Simulation summary

Calculations on tetragonal Ba2LaSc4In3O2 (I4/mmm) with r2SCAN yield a volume of 25 Å³/atom. With HSE06+D3, we obtain for rhombohedral MgAl2Te2Se2 (R-3m) a formation enthalpy of -0.9 eV per atom. Calculations on a (210)-oriented orthorhombic CsPbBr3 surface (Pnma) with r2SCAN+rVV10 yield an E_surf of 0.3 J m-2. Calculations on monoclinic Pb31Se32S (C2/m) with HSEsol yield a theoretical band gap of 0.4 eV. With r2SCAN+U, we obtain for CuNiP2O7 (C2) a volume of 11 Å³/atom. Calculations on Sr16Hf7PoO32 (P-1) (no spin) with PBE0 yield a formation enthalpy of -3.1 eV per atom. Calculations on ZnI2 (P1) with r2SCAN yield a formation enthalpy of -0.7 eV per atom. In the lab, ZnI2 (I41/acd) shows a formation enthalpy of -208 kJ/mol (298 K). With r2SCAN, we obtain for a (100)-oriented cubic PtGeTe surface (P213) an E_surf of 0.8 J m-2.